Computed values

Crystal  Symmetry  System  Theory  Result
tin germanide SnGe  P63/mmc, no. 194  -  PBEsol  density of states within about 0.2 eV of the Fermi energy 0.523 states/eV per atom; average v_F 10.80 10⁵ m/s; relative energy E_rel (reference: P3m1 structure) 61.62 meV per atom
hexagonal Laves phase HfFe2  -  +0.75% uniaxial strain along [0001]  PET-OMat-S (machine-learned potential)  mean atomic volume 14.0 Å3/atom
Ag3Cu3Bi2  Pmm2  +3% biaxial strain in the (001) plane, other dimensions held  vdW-DF-cx  density of states within about 0.2 eV of the Fermi energy 0.397 states/eV per atom; E_strain 19.38 meV per atom; mean in-plane stress (negative in compression) 5.330 GPa
intermetallic LaZrGa2Pb2  Amm2, no. 38  -  PBE  formation energy per atom -0.32 eV per atom